Calculated properties

carbon outdiffusion at the tungsten (110) surface, from the preferred subsurface site in the top 2.15 Å to the preferred adsorption site, at 1.8 C atoms per nm²; rev-vdW-DF2; zero-point-exclusive overall barrier height: 1.01 eV; zero-point vibrational energy (ZPVE) correction to the barrier height: -0.04 eV; pre-exponential factor k_0 of the rate coefficient at 300 °C: 8.9e+12 s⁻¹
α-phase Al2O3(0001) surface after hydroxylation, with an areal density of bridging OH of 15.3 nm⁻², reaction O-H* + O-SiH2I* → (O)2SiH2* + HI (later ligand exchange; following O-H* + SiH2I2 → O-SiH2I* + HI; the grafted Si is bonded to one O of the surface), in-plane supercell area 1.37 nm²; rev-vdW-DF2//r2SCAN+rVV10 (remark: r2SCAN+rVV10 missed its lab check on barriers; a lower path may exist; other bonds change too; the products lie above the transition state; the saddle covers only part of the step); overall kinetic barrier for reaction and desorption (largest cumulative climb between any state and a later one): 0.91 eV
Ru(0001) with a terrace Cl density of 4.0 per nm², etch step *RuO + *Cl → RuOCl(g) (the Ru is an adatom, and takes Cl from the terrace), 1.01 nm² slab cell; r2SCAN+rVV10 (remark: not checked against measurements; a higher saddle may lie on the way; a structure isn't fully relaxed; the open-shell product is less sure); overall barrier height with desorption, max(E_j − E_i) for state j after state i: 5.14 eV
out-diffusion of boron at the C54-TiSi2(111) surface with Si termination, axes a < b < c, 1.5 B atoms/nm², from its most stable site up to 2.15 Å deep to that on the surface; RPBE on rescaled rev-vdW-DF2 geometries (remark: not checked against measurements; the clean surface is partly reconstructed); zero-point-exclusive overall barrier height: 0.72 eV
Pt(111) with a terrace F density of 0.9 per nm², etch step *PtF + *F → PtF2(g) (the Pt is an adatom, and takes F from the terrace), 1.07 nm² slab cell; rev-vdW-DF2//r2SCAN+rVV10 (remark: not checked against measurements; its electronic state is in doubt; the open-shell product is less sure); overall barrier height with desorption, max(E_j − E_i) for state j after state i: 2.66 eV
α-cristobalite SiO2(101) with 4.9 single silanols per nm², etch step (*NH)2(*O)SiF + HF(g) + H2O(g) → (*NH)(*O)SiF2···*NH2 + H2O(g) (HF adding across the Si-N back bond, with H2O as the proton's relay; NH in place of two of the site's O neighbours), 1.63 nm² cell; r2SCAN+rVV10 (remark: this method missed its lab check on barriers; a better way to the gas may need less); overall barrier height with desorption, max(E_j − E_i) for state j after state i: 0.89 eV
inward diffusion of H at the Si-terminated CoSi2(111) surface, 2.0 H atoms/nm², from its most stable site on the surface to that up to 2.58 Å deep; RPBE on rescaled rev-vdW-DF2 geometries (remark: not checked against measurements; the thin clean slab is slightly more stable with its upper planes slid); zero-point-exclusive overall barrier height: 1.29 eV
P diffusion into the Ir(111) surface, 1.7 P atoms/nm², from its most stable site on the surface to that 2.15 to 4.3 Å deep; BEEF-vdW on rescaled rev-vdW-DF2 geometries (remark: not checked against measurements; the saddle leads to a state with a displaced host atom); zero-point-exclusive overall barrier height: 5.06 eV
Mo(110) with a terrace F density of 0.9 per nm², etch step *MoO2 + *F → MoO2F(g) (the Mo is an adatom, and takes F from the terrace), 1.12 nm² slab cell; RPBE//r2SCAN+rVV10 (remark: not checked against measurements; the open-shell product is less sure); overall barrier height with desorption, max(E_j − E_i) for state j after state i: 3.42 eV
hydroxylated (-111) surface of monoclinic HfO2, with 2.3 terminal OH, 2.3 bridging OH and 2.3 H2O per nm², etch step *Hf + *OH + HF(g) + NH3(g) → *Hf-F + H2O(g) + NH3(g) (HF turning OH into H2O, with NH3 as the proton's relay), 1.31 nm² slab cell; r2SCAN+rVV10 (remark: not checked against measurements; a better way to the gas may need less; a higher saddle may lie on the way; the saddle covers only a later part of the step); overall barrier height with desorption, max(E_j − E_i) for state j after state i: 1.94 eV
penetration of atomic carbon into the aluminum-terminated (100) surface of RuAl, θ_C = 1.4 atoms/nm², lowest surface minimum → lowest subsurface minimum ≤ 2.15 Å deep; rev-vdW-DF2 (remark: not checked against measurements); zero-point-exclusive overall barrier height: 1.55 eV; zero-point vibrational energy (ZPVE) correction to the barrier height: -0.01 eV; pre-exponential factor k_0 of the rate coefficient at 300 °C: 7.2e+12 s⁻¹
H/Si(111) at a coverage of one H on every top-layer Si atom, etch step (*Si)3SiH + CF3(g) → (*Si)3Si• + CHF3(g) (CF3• taking H), A_cell = 1.15 nm²; HSE06-D3(BJ)//r2SCAN+rVV10 with a ωB97M-V cluster correction (remark: r2SCAN+rVV10 missed its lab check on barriers; no saddle was found; semilocal DFT tends to lower or remove radicals' barriers; the barrier from the intact adsorbed state is unknown); overall barrier height (greatest energy of any state above any preceding one, desorption steps included): 0.13 eV